Simulation summary

Q: What does r2SCAN+rVV10 give for In2PaCl6 (space group P2_1/c)?
A: The absolute value of the spin moment μS at the Pa site (SOC included) is 0.84 μ_B.

Q: What does r²SCAN give for Ni4IrPt5 (space group P4/mmm)?
A: The absolute value of the spin moment μS at the Ni site (SOC included) is 0.89 μ_B, the absolute value of the spin moment μS at the Ir site (SOC included) is 0.13 μ_B and the total spin magnetization with SOC is 4.56 μB per formula unit.

Q: What does r2SCAN+rVV10 give for SrAm2Se4 (space group I-42d)?
A: The absolute value of the spin moment μS at the Am site (SOC included) is 5.85 μ_B, the absolute value of the spin moment μS at the Se site (SOC included) is 0.15 μ_B and the total spin magnetization with SOC is 11.71 μB per formula unit.

Task: estimate the r2SCAN+U result for Ac2Pu2O7 (space group Fd-3m).
Answer: absolute value of the spin moment μS at the Pu site (SOC included) 3.41 μ_B and total spin magnetization with SOC 7.68 μB per formula unit

Task: estimate the r²SCAN result for Ba2AlOsO6 (space group Fm-3m).
Answer: absolute value of the spin moment μS at the Os site (SOC included) 1.26 μ_B

Q: What does r²SCAN give for WMn3Ni12 (space group P4/mmm)?
A: The absolute value of the spin moment μS at the Mn site (SOC included) is 3.62 μ_B.

Q: What does r2SCAN+rVV10 give for V2WSe6 (space group C2/m)?
A: The absolute value of the spin moment μS at the V site (SOC included) is 1.17 μ_B.

Q: What does r2SCAN+U+rVV10 give for CsHgMoCl6 (space group P312)?
A: The absolute value of the spin moment μS at the Mo site (SOC included) is 2.14 μ_B.

Task: estimate the r²SCAN result for Fe2Pt8Al (space group C2/m).
Answer: absolute value of the spin moment μS at the Fe site (SOC included) 3.41 μ_B and total spin magnetization with SOC 8.23 μB per formula unit

Q: What does r2SCAN+U+rVV10 give for AgNi2I6 (space group P-31m)?
A: The absolute value of the spin moment μS at the Ni site (SOC included) is 1.51 μ_B.

Task: estimate the r²SCAN result for Ni5Rh5Ir2 (space group C2/m).
Answer: absolute value of the spin moment μS at the Ir site (SOC included) 0.33 μ_B and total spin magnetization with SOC 5.39 μB per formula unit

Task: estimate the r²SCAN result for Ca3Pa2PuP6 (space group C2/m).
Answer: absolute value of the spin moment μS at the Pa site (SOC included) 0.19 μ_B, absolute value of the spin moment μS at the Pu site (SOC included) 4.53 μ_B and total spin magnetization with SOC 5.47 μB per formula unit